Within r2SCAN, a (20-21)-oriented surface of LaMgPt [P-62m] is found to have a surface energy per unit area of 1.02 J m-2.
Within r2SCAN+rVV10, Ag2MgAl2Se5 [P2_1] is found to have a shear modulus of elasticity of 15 GPa and an E of 41 GPa.
Within r2SCAN, averaged at 300 K, over all directions, Ba2PbTiO6 [P4mm] is found to have an average effective mass of holes of 1.57 mₑ.
Within r2SCAN, a (10-12)-oriented surface of ZrTiB4 [P6/mmm] is found to have a workfunction of 4.26 eV.
nitrogen oxide trifluoride (NOF3) [R3m] was studied in HSE06, where its calculated lowest direct bandgap equals 7.97 eV.
ScBeCF [R-3m] was studied in rev-vdW-DF2, where its ρ equals 3.36 g/cm³ and its decomposition energy ΔEd (compound minus competing phases) equals -16 meV atom⁻¹.
Mn6Al5Si6 [I4/mmm] (gap: HSE06, wavelength: 365, period: 100, width: 30, height: 150) was studied in Meep, on r2SCAN+rVV10, where its wire-grid polarisation extinction ratio for 365 nm light equals 59.7 dB and its WGP transmittance at 365 nm equals 57 %.
Pt3In2Sb [Cmcm] was studied in r2SCAN, where its electrical resistivity at 300 K equals 13.3 micro-ohm cm.
Ag6TlSe [Cmcm] was studied in phonons alone in r2SCAN, at 300 K, where its electron mean free path λ at 300 K (r2SCAN) equals 20.5 nm.
Within r2SCAN, Tl2AgICl2 [Cmmm] is found to have a ρ of 6.54 g/cm³ and a decomposition energy ΔEd (compound minus competing phases) of 34 meV atom⁻¹.
Within spin-polarised G0W0@HSE06 (with r2SCAN+U's spin-orbit coupling added), MnAl3Sb3Se [R3m] (start: HSE06) is found to have a HSE06+G0W0 band gap with spin-orbit coupling of 1.90 eV, a splitting between majority- and minority-spin CBMs (HSE06-based G0W0, SOC included) of 0.00 eV and a HSE06+G0W0+SOC energy of the lowest empty d level relative to the conduction band minimum of 0.88 eV.
Within r2SCAN, a (321)-oriented surface of Ir3Ge7 [Im-3m] is found to have a workfunction of 4.63 eV.
Within r2SCAN, RhSbO4 [Cmmm] is found to have a ρ of 7.18 g/cm³, a decomposition energy ΔEd (compound minus competing phases) of 34 meV atom⁻¹ and a crystal binding energy relative to isolated atoms of 4.50 eV per atom.
YMnC2 [Cmcm] was studied in r2SCAN, where its intermediate principal plasma energy normalized to the largest equals 0.99, its planar-surface αs equals 54 %, its light transmittance τv of a layer of thickness 10 nm under daylight illumination equals 28 %, its quasi-static Q_LSPR (−ε1/ε2) at 633 nm equals 0.00, its 633 nm reflectivity equals 44 % and its reflectance difference between polarizations at 633 nm equals 24 points.
Within r2SCAN, Cu4CdSn [P6_3mc] is found to have a mean atomic volume of 14.6 A^3/atom.
A (010)-oriented surface of BeSiP2 [Pca2_1] was studied in r2SCAN, where its ionization energy equals 5.85 eV.